Q: What does GGA-PBE give for CrNbCN (P3m1)?
A: The density is 7.290 g/cm³, the mean distance to the nearest neighbour is 2.103 Å, the lattice constant a is 2.854 Å, the lattice constant c is 5.519 Å and the mean distance from the Cr site to its 6 nearest neighbours is 2.069 Å.

Task: estimate the DFT-LDA result for SiSn (Cm) (remark: doubtful).
Answer: density of states within about 0.4 eV of the Fermi level 0.437 states/eV per atom

Q: What does PBE+D3(BJ) give for WMoP2I2 (P-6m2) (P = 1 GPa)?
A: The lattice constant a is 3.346 Å, the lattice constant c is 12.17 Å, the density is 8.382 g/cm³, the mean distance to the nearest neighbour is 2.611 Å, the shortest distance from W to its first shell of neighbours is 2.438 Å and the longest distance from W to its first shell of neighbours is 2.438 Å.

Task: estimate the GGA-PBE result for α-AlPO4 (remark: doubtful).
Answer: hole mass (harmonic mean over directions) 3.891 m_e